Calculated properties

According to PET-MAD-S 1.6 (machine-learned potential), Pb2Si2GeC3 (Amm2) (remark: doubtful: the cell and its end members may not have kept one structure) has an energy of mixing from PbSiGe2 and PbSiC2 in the Amm2 structure of 71.63 meV/atom.